DFT results

With r2SCAN+rVV10, we obtain for a C atom (in C12H15HfS; bonded to 3 H and C; one of 2 alike) of the adsorbed product of the step O-Hf(MeCp)2(OMe)* + H2S → O-Hf(MeCp)2(SH)* + MeOH (earlier: Hf(MeCp)2Me(OMe) binds at O-H and loses Me as CH4) on (101)-oriented α-cristobalite SiO₂ with a single-silanol surface concentration of 4.9 × 10¹⁴ cm⁻² (surface concentration Γ = 0.61 nm⁻²) (remark: the product may have lower forms) a C-H bond distance of 1.09 angstrom, a r(C-C) of 1.49 angstrom and a z coordinate relative to the highest non-hydrogen atom of the slab without adsorbate of 1.8 angstrom.